Calculated properties

CrSnV6 (Pm-3, No. 200) / r²SCAN+SOC / orbital moment of V for a-axis magnetisation -0.005 μ_B / orbital moment of Cr for a-axis magnetisation -0.021 μ_B
Fe5VZr4 (P4/mmm, No. 123) / r²SCAN+SOC / orbital moment of V for c-axis magnetisation -0.027 μ_B / orbital moment of V for a-axis magnetisation -0.032 μ_B